Calculated properties

r2SCAN+rVV10 run on initially bare GaAs(110), after adsorbing 11.8 F per nm², 1.35 nm² cell (remark: a rebuilt layer, which a real surface needn't reach; this method missed its lab check on level shifts) finished: shift of the vacuum level from the unmodified surface (against the potential deep in the slab) = 1.74 eV
optB88-vdW//rev-vdW-DF2 run on reaction TiCpCl3* + Si* → TiCpCl2* + SiCl* on Si-terminated TiSi(210) (axes b < c < a) (remark: this method puts whole depositions too far uphill) finished: reaction energy (each species adsorbed separately) = -0.21 eV
harmonic transition-state theory on optB88-vdW//rev-vdW-DF2 run on hydrogen transfer to the surface (SiH3N(CH3)2* → SiH2N(CH3)2* + H*) on Si-terminated C54-TiSi2(111) with an initial Br adatom density of 8.8 nm⁻², cell cross-section 1.36 nm^2 (remark: the same calculation in rev-vdW-DF2 missed its lab check on clean surfaces' barriers; the surface itself rearranges; an adsorbed state may be short-lived; it may split as it lands; the layer has a lower arrangement that the search missed; the search may have missed a lower arrangement of the layer; may include a further rebuilding of the surface; the layer is metastable; may be too fast, as any rise to the separated fragments isn't counted) finished: log10 of the forward rate constant in s⁻¹ (200 °C) = -3.8, log10 of the forward rate constant in s⁻¹ (300 °C) = -1.1, log10 of the forward rate constant in s⁻¹ (400 °C) = 0.8
r2SCAN meta-GGA run on 2H-WSe2, hydrogen–tantalum complex (H_i–Ta_W), 2H polytype, at the measured lattice, charge 0, C2v symmetry, atom: the defect's H, with 2 W and 1 Ta as neighbours finished: single-atom (Einstein) wavenumber (stiffest axis, with all other atoms held) = 1407 cm-1, single-atom (Einstein) wavenumber (middle axis, with all other atoms held) = 1364 cm-1, single-atom (Einstein) wavenumber (softest axis, with all other atoms held) = 814 cm-1
ωB97X-D3(BJ) run on gas-phase ligand exchange Ni(tmeda)Cl2 + SiH2I2 → Ni(tmeda)ClI + SiH2ClI, tmeda: tetramethylethylenediamine finished: Ni-Cl distance (reacting bond in the first reactant) = 2.21 Å, Ni-Cl Mayer bond order (reacting bond in the first reactant) = 0.83, Hirshfeld charge on the Ni in the first reactant = 0.28 e, Si-I distance (reacting bond in the second reactant) = 2.41 Å, Si-I Mayer bond order (reacting bond in the second reactant) = 1.18, Hirshfeld charge on the Si in the second reactant = 0.24 e
PBE0-D3(BJ)//ωB97X-D3(BJ) run on gas-phase conversion of Si(CH3)(OH)3 to Si(OH)4 via protonolysis by H2O with release of CH4 finished: reaction enthalpy at 298 K = -107.0 kJ/mol
LAK on r2SCAN geometries run on amorphous oxide with a metal composition of In:Ga:Zn = 3:1:1, In atom (bonded to 5 O; to 6 O without the defect; 2.65 Å from the defect) at an O vacancy (charge +2; the missing O was bonded to 4 In; nearest metals In at 2.2 Å, In at 2.5 Å, In at 2.6 Å, In at 2.7 Å and In at 3.1 Å) (remark: such values missed their lab check, which had only other elements; a learned potential made the glass; the sign means little, as η is near 1) finished: quadrupole coupling C_Q of ¹¹⁵In = 203 MHz
ωB97M-V/SMD//B3LYP-D4 run on the aqueous cleavage of the Si-O bond of Si(OH)3-OAs(OH)2 (a cluster model of arsenic-doped oxide) by HF with H3PO4, 3 further explicit waters, etchant at 1 mol/L, its parts already together, associative path (remark: this method missed its lab check) finished: Gibbs energy of the reactant complex relative to the separated reactants (25 °C) = 17.0 kJ/mol, Gibbs energy of the first transition state relative to the separated reactants (Si-F forms and H transfer, 25 °C) = 52.3 kJ/mol, Gibbs energy of the first intermediate relative to the separated reactants (adduct, 25 °C) = 22.8 kJ/mol, Gibbs energy of the second transition state relative to the separated reactants (H transfer, 25 °C) = 28.4 kJ/mol, Gibbs energy of the second intermediate relative to the separated reactants (adduct, 25 °C) = 24.1 kJ/mol, Gibbs energy of the third transition state relative to the separated reactants (Si-O breaks, 25 °C) = 38.9 kJ/mol
r2SCAN+rVV10 run on PSG with a cation fraction P/(P + Si) of 1/9 (model Si32P4O74), reaction P-O + CH3OH → P-OCH3 + H-O of one molecule with one P-O bond, one typical site, d(P–O) = 1.56 Å, ∠P–O–Si = 144°, attacked P coordination 4 O, leaving O coordination 1 P + 1 Si (remark: the glass is a bond-switching model) finished: calculated gap of the cell at Γ (before the molecule comes) = 5.94 eV, calculated gap of the cell at Γ (with the molecule beside it, before it reacts) = 4.57 eV, calculated gap of the cell at Γ (in the product) = 5.90 eV
LAK on r2SCAN geometries run on amorphous In-Ga-Zn oxide (In:Ga:Zn = 2:1:3), O atom (bonded to 2 In and 2 Zn; 3.26 Å from the defect) at an O vacancy (charge 0; the missing O was bonded to 3 In and 1 Zn; nearest metals Zn at 1.9 Å, In at 1.9 Å, In at 2.1 Å, In at 2.3 Å and Ga at 3.3 Å) (remark: such values missed their lab check; a learned potential made the glass) finished: quadrupole coupling C_Q of ¹⁷O = -3.55 MHz
r2SCAN on HSE06 geometries run on monoclinic HfO2 in P21/c, No. 14, copper–tin complex (Cu_i–Sn_Hf), charge +2, spin 1/2, about C1 symmetry, nucleus: Sn with 7 O at 2.03 to 2.37 Å and 1 Cu at 2.53 Å, part of the defect, 2.53 Å from the atom with the most spin (remark: the isotropic part lacks core polarization) finished: isotropic ¹¹⁹Sn hyperfine coupling a = 32.2 MHz, axial ¹¹⁹Sn hyperfine coupling b (A∥ = a + 2b) = -1.32 MHz
RPBE ΔSCF on r2SCAN+rVV10 geometries run on clean Pd(111), Si atom (in Cl3Si; bonded to 3 Cl, and to 3 Pd of the surface) of reacted SiCl4 (split into Cl3Si (on Pd) and Cl (on Pd)), at a coverage of 0.95/nm² (remark: not checked against measurements; other products may be lower) finished: core-level Si 2p3/2 binding-energy shift (relative to Si bonded to 4 Cl in gaseous SiCl4, after adding the adsorbate-free surface's work function) = -3.79 eV
ωB97X-D3(BJ) run on the gas-phase ligand exchange GaF3 + SiCl4 → GaClF2 + SiCl3F finished: Ga-F distance (reacting bond in the first reactant) = 1.73 Å, Ga-F Mayer bond order (reacting bond in the first reactant) = 1.06, Hirshfeld charge on the Ga in the first reactant = 0.83 e, Si-Cl distance (reacting bond in the second reactant) = 2.02 Å, Si-Cl Mayer bond order (reacting bond in the second reactant) = 1.25, Hirshfeld charge on the Si in the second reactant = 0.34 e
HSE06 on r2SCAN geometries run on amorphous oxide with a metal composition of In:Ga:Zn = 1:2:1, O atom (bonded to 1 In and 2 Ga; 2.87 Å from the defect) at an O vacancy holding one H (charge +1; as H on metal; the missing O was bonded to 2 Ga and 1 Zn; nearest metals Ga at 1.7 Å, Zn at 2.2 Å, Ga at 2.9 Å, Ga at 3.0 Å and Zn at 3.3 Å) (remark: such values missed their lab check; a learned potential made the glass; includes a lasting rearrangement of the glass) finished: quadrupole coupling C_Q of ¹⁷O = 5.12 MHz
ωB97M-V//ωB97X-D3(BJ) run on gaseous SnCl3(hfac), name: trichloro(hexafluoroacetylacetonato)tin finished: C 2p share of the extra electron's orbital in the relaxed anion = 65 %, O 2p share of the extra electron's orbital in the relaxed anion = 25 %, F 2p share of the extra electron's orbital in the relaxed anion = 4 %, share of the extra electron's orbital in the relaxed anion that lies outside the free atoms' occupied shells = 4 %, root-mean-square radius of the extra electron's orbital in the relaxed anion = 1.9 Å
optB88-vdW//rev-vdW-DF2 run on OH adsorbed on Rh(211) precovered with 9.4 CO per nm², 1.07 nm² cell (remark: the same calculation in rev-vdW-DF2 missed its lab check on clean surfaces) finished: formation energy (against H2O(g) and H2(g)) = 0.00 eV, change in adsorption energy from the clean surface (positive if weaker) = 0.62 eV
LAK ΔSCF on r2SCAN geometries run on amorphous In-Ga-Zn oxide (In:Ga:Zn = 1:4:1), O atom (neighbours Ga at 1.87 Å (which has 3 O), Zn at 2.08 Å (4 O), In at 2.17 Å (5 O), Ga at 2.29 Å (5 O); 2.87 Å from the defect) at an O vacancy holding two H (charge 0; as two H on metals; the missing O was bonded to 3 Ga; nearest metals Ga at 2.1 Å, Ga at 2.3 Å, Ga at 2.9 Å, Zn at 3.0 Å and Ga at 3.2 Å) (remark: not checked against measurements; a learned potential made the glass; includes a lasting rearrangement of the glass) finished: core-level O 1s binding-energy shift (relative to its element's mean in the defect-free film) = -0.12 eV
r2SCAN+rVV10 run on Pt on P's site in free-standing monolayer phosphorene (remark: the same atoms are lower as another defect; such values missed their lab check) finished: transition level above valence band (+1/0) = -0.21 eV, transition level below conduction band (+1/0) = 1.24 eV, transition level relative to the vacuum level (+1/0) = -5.40 eV, transition level above valence band (0/-1) = 0.68 eV, transition level below conduction band (0/-1) = 0.35 eV, transition level relative to the vacuum level (0/-1) = -4.51 eV
HSE06 on r2SCAN geometries run on fluorinated monoclinic ZrO2(001), with 7.5 bridging F per nm², recoil ejection of Zr from the surface, kick along the outward normal to the Zr atom, which has 4 Zr-O and 2 Zr-F bonds to the surface and lies 1.14 Å below the highest atom, 1.07 nm² cell at 0 K (remark: not checked against measurements; the free atom's calculated spin isn't the real one's) finished: frozen-atom removal energy (to take neutral Zr far away with every atom frozen) = 25.00 eV
r2SCAN meta-GGA run on ZrB2 in P6/mmm, (10-10) surface, AlB2-type structure, 16.5 Å slab, relaxed in the 1×1 cell, cut between atomic planes 0.91 Å apart, with B outermost on one side and Zr on the other, on the side cut with Zr outermost, for the B atom 0.85 Å below the outermost atom (remark: r2SCAN probably overstates the clean faces' magnetism) finished: outward displacement from the bulk site = 0.00 Å, lateral displacement from the bulk site = 0.00 Å, Bader charge = -1.26 e, shortest B-B distance = 1.82 Å
DD-PBE0 on HSE06 geometries run on alpha-quartz SiO2 in P3221, S on O's site next to Zr on Si's site, charge +1, spin 1/2, about C1 symmetry, nucleus: O with 1 Si at 1.61 Å and 1 Zr at 1.94 Å, 2.82 Å from the atom with the most spin finished: isotropic ¹⁷O hyperfine coupling a = -14.9 MHz, axial ¹⁷O hyperfine coupling b (A∥ = a + 2b) = -4.40 MHz, quadrupole coupling eQVzz/h of ¹⁷O = -2.88 MHz, net spin on the atom (in its Voronoi cell) = 0.028 electrons
r2SCAN meta-GGA run on RhSi in Pnma, No. 62, Ta_i migration, cell setting with b < a < c finished: Bader charge of Ta (at the transition state) = 1.21 e, magnetic moment of Ta (at the transition state) = 0 μB, relaxation volume (at the transition state) = 29.2 Å³, shortest Ta-Rh distance (at the transition state) = 2.38 Å, shortest Ta-Si distance (at the transition state) = 2.39 Å
r2SCAN meta-GGA run on added In atom in a-TiO2, charge state q = +3, lowest-energy site per supercell, averaged over supercells (remark: a learned potential made the glass) finished: Bader charge of In = 2.01 e, net spin moment = 0.0 μB
rev-vdW-DF2//r2SCAN+rVV10 run on diamond (110) (H-terminated apart from the reacting site), reaction C2H4(g) → C2H4* (addition to dangling bonds; one C atom bonds to each site) at two top atoms that face each other across a trough (bare C and bare C), periodic surface cell, 1.07 nm² (remark: r2SCAN+rVV10 missed its lab check on barriers) finished: activation barrier (from the adsorbed state) = 0.32 eV, transition-state energy (relative to the separated reactants) = 0.18 eV, reverse barrier = 3.80 eV, overall barrier (largest rise from any state to a later one) = 0.32 eV
HSE06 on r2SCAN geometries run on a-InZnO (In:Zn = 2:1), O atom (bonded to 2 In and 2 Zn; 2.80 Å from the defect) at an O vacancy holding one H (charge -1; as H on metal; the missing O was bonded to 2 In and 2 Zn; nearest metals Zn at 1.8 Å, In at 1.8 Å, Zn at 2.3 Å, In at 2.3 Å and Zn at 3.3 Å) (remark: such values missed their lab check; a learned potential made the glass; the structure isn't a minimum in HSE06; it may ionize in a larger cell; metals trap two of the electrons, and in HSE06 such forms are almost never as stable as charge +1) finished: quadrupole coupling C_Q of ¹⁷O = -1.72 MHz
DLPNO-CCSD(T)/CBS//B3LYP-D4 plus ωB97M-V/SMD solvation run on conversion of HOCl and GeH(SiH3)3 to HCl and Ge(OH)(SiH3)3 in an aqueous medium, 1 molar in pure water, molecules treated as undissociated, explicit solvent omitted (remark: checked against only a few measurements) finished: Gibbs energy of reaction at 25 °C = -258.2 kJ/mol
r2SCAN+rVV10 run on a single Ge adatom on monolayer 1T-PtSe2 (remark: not checked against measurements) finished: adsorption energy from the free atom (negative if bound) = -2.315 eV
rev-vdW-DF2 run on AlI3* → AlI2* + I* on Al/Sc-terminated Al3Sc(111) with 2.5 Me-amd per nm², 2.03 nm² cell, Me-amd: N,N'-dimethylacetamidinate (remark: this method missed its lab check on clean surfaces' barriers; an adsorbed state may be short-lived; it may split as it lands) finished: activation barrier from the adsorbed reactant = 0.17 eV
HSE06 on r2SCAN geometries run on amorphous In-Zn oxide (In:Zn = 5:1), In atom (bonded to 6 O; 2.92 Å from the defect) at interstitial H (charge +1; as a hydroxyl; nearest metals In at 2.6 Å, In at 2.7 Å, In at 2.8 Å, In at 2.9 Å and In at 3.1 Å) (remark: such values missed their lab check, which had only other elements; a learned potential made the glass) finished: quadrupole coupling C_Q of ¹¹⁵In = -120 MHz
rev-vdW-DF2//r2SCAN+rVV10 run on hydroxyl-covered β-phase Ga2O3(010), terminal OH 5.8 nm⁻², bridging OH 5.8 nm⁻², etch step *Ga + *OH + HF(g) + H2O(g) → *Ga-F + H2O(g) + H2O(g) (HF turning OH into H2O, with H2O as the proton's relay), supercell cross-section 1.37 nm² (remark: not checked against measurements; a barrierless path may exist; a better way to the gas may need less; a higher saddle may lie on the way; the saddle covers only a later part of the step) finished: overall barrier (largest rise from any state to a later one, desorption included) = 1.78 eV
r2SCAN meta-GGA run on Mo in Im-3m, Cl-H pair (Cl on Mo's site and interstitial H), 108-site supercell, 2.89 Å apart, sharing no host neighbours, H beside 4 Mo finished: change in the relaxation volume on pairing = 0.3 Å³, largest displacement of a host atom = 0.13 Å, Bader charge of Cl = -0.79 e, shortest Cl-Mo distance = 2.49 Å, displacement of Cl off the lattice site = 0.42 Å, Bader charge of H = -0.54 e
LAK on r2SCAN geometries run on amorphous oxide with a metal composition of In:Ga:Zn = 4:1:1, H atom (of a hydroxyl; nearest O at 0.999 and 1.79 Å; its O has In at 2.25 Å (which has 6 O), In at 2.36 Å (6 O), In at 2.37 Å (4 O)) at interstitial H (charge -1; as a hydroxyl; nearest metals In at 2.6 Å, In at 2.6 Å, In at 2.7 Å, Ga at 3.1 Å and In at 3.1 Å) (remark: such values missed their lab check, which had only other elements; a learned potential made the glass; metals trap two of the electrons, and in HSE06 such forms are almost never as stable as charge +1; includes a lasting rearrangement of the glass) finished: quadrupole coupling C_Q of ²H = 0.197 MHz, field-gradient asymmetry η = 0.06